Computed values

dhcp aluminum(0001) slab (P63/mmc), 7.0 Å thick film by WC (remark: doubtful) -> density of states within about 0.2 eV of the Fermi level 0.301 states/eV per atom
orthorhombic HfWO4(010) slab (Pmmm), 10.3 Å thick film by PBEsol -> density of states within about 0.2 eV of the Fermi level 0.656 states/eV per atom
B2 ruthenium aluminide(110) slab (Pm-3m), 6.3 Å thick film by r2SCAN -> density of states within about 0.2 eV of the Fermi level 0.801 states/eV per atom
tetragonal Li2Sn5(100) slab (P4/mbm), 15.3 Å thick film by PBE -> density of states within about 0.2 eV of the Fermi level 0.445 states/eV per atom
monoclinic WMoSi4(100) slab (C2/m), 15.7 Å thick film by PBEsol -> density of states within about 0.2 eV of the Fermi level 0.324 states/eV per atom
tetragonal RuNiAl2(110) slab (P4/mmm), 4.2 Å thick film by PBEsol -> density of states within about 0.2 eV of the Fermi level 0.847 states/eV per atom
monoclinic Ti2V2CN(100) slab (C2/m), 10.2 Å thick film by r2SCAN -> density of states within about 0.2 eV of the Fermi level 0.578 states/eV per atom, spin polarisation near the Fermi level 4.43 %, largest spin moment on one atom 1.531 μB
hexagonal TiP (titanium phosphide) (P63/mmc) by PBEsol -> density of states within about 0.2 eV of the Fermi level 0.353 states/eV per atom